Within DFT (r2SCAN), the chromium titanium molybdenum nitride CrTi₂MoN₄ (R3m) is found to have a density of states within about 0.2 eV of the Fermi energy of 0.410 states/eV per atom, a spin polarization near the Fermi level of 9.03 % and a maximum local spin moment of 2.607 μB.
the Ti-Pd compound TiPd₂ (I4/mmm) (at p = 5 GPa) was studied in OFR2, where its density of states within about 0.2 eV of the Fermi energy equals 0.660 states/eV per atom and its mean magnitude of the group velocity on the Fermi surface equals 3.376 10⁵ m/s.
Within hybrid DFT (HSE06), the La-Ir-Rh-Au compound La₄IrRh₃Au₂ (Cm) (+2.25% [100] uniaxial strain, lateral dimensions fixed) is found to have a density of states within about 0.2 eV of the Fermi energy of 0.416 states/eV per atom, an E(ε) − E(0) of 4.226 meV atom⁻¹ and a stress along the uniaxial loading direction (positive for tension) of 2.482 GPa.
Within DFT (r2SCAN), Ba2MoAgO6 (C2/m) is found to have a density of states within about 0.2 eV of the Fermi energy of 0.323 states/eV per atom.
hexagonal WC (P-6m2) (-1.5% biaxial strain in the (11-20) plane) was studied in DFT (LDA), where its density of states within about 0.2 eV of the Fermi energy equals 0.152 states/eV per atom, its mean magnitude of the group velocity on the Fermi surface equals 5.646 10⁵ m/s, its E(ε) − E(0) equals 13.32 meV atom⁻¹ and its direction-averaged in-plane stress σip (positive for tension) equals -14.46 GPa.
Within r2SCAN+D3(BJ)-ATM, the Sc-Pt-Ag-Al compound ScPtAgAl (F-43m) is found to have a density of states within about 0.2 eV of the Fermi energy of 0.436 states/eV per atom and a mean magnitude of the group velocity on the Fermi surface of 6.065 10⁵ m/s.
the calcium nickel oxide CaNiO₂ (P4/mmm) was studied in rMS-RPBEl, where its density of states within about 0.2 eV of the Fermi energy equals 0.479 states/eV per atom, its mean magnitude of the group velocity on the Fermi surface equals 1.996 10⁵ m/s, its spin polarization near the Fermi level equals -53.16 % and its maximum local spin moment equals 0.183 μB.
the Ir-Al compound IrAl₈ (I4/mmm) (biaxially strained by -0.75% in the (110) plane) was studied in DFT-PBEsol, where its density of states within about 0.2 eV of the Fermi energy equals 0.442 states/eV per atom, its E(ε) − E(0) equals 0.954 meV atom⁻¹ and its direction-averaged in-plane stress σip (positive for tension) equals -1.535 GPa.
Within MS-PBEl, the Hf-Mo-Co compound Hf₅MoCo₄ (P4/mmm) is found to have a density of states within about 0.2 eV of the Fermi energy of 0.606 states/eV per atom, a spin polarization near the Fermi level of 30.94 % and a maximum local spin moment of 1.366 μB.
Within SOGGA, the iron zinc lead oxide FeZnPb₂O₆ (R3) (+3% strain applied along the [0001] axis) is found to have a density of states within about 0.2 eV of the Fermi energy of 0.244 states/eV per atom, a spin polarization near the Fermi level of -26.87 % and a maximum local spin moment of 1.931 μB.
the Ta-Mo-Re compound Ta₂MoRe (Fm-3m) was studied in DFT (LDA), where its density of states within about 0.2 eV of the Fermi energy equals 0.485 states/eV per atom and its mean magnitude of the group velocity on the Fermi surface equals 7.002 10⁵ m/s.
L12 Fe₃Ga (-2.25% strain applied along the [111] axis) was studied in r2SCAN+rVV10, where its density of states within about 0.2 eV of the Fermi energy equals 0.384 states/eV per atom, its mean magnitude of the group velocity on the Fermi surface equals 3.538 10⁵ m/s, its spin polarization near the Fermi level equals -48.23 %, its maximum local spin moment equals 2.525 μB, its E(ε) − E(0) equals 6.557 meV atom⁻¹ and its stress along the uniaxial loading direction (positive for tension) equals -7.839 GPa. As measured, unstrained Fe3Ga (Fm-3m) has an ordered moment of 2.18 μB (for Fe, 298 K, site D).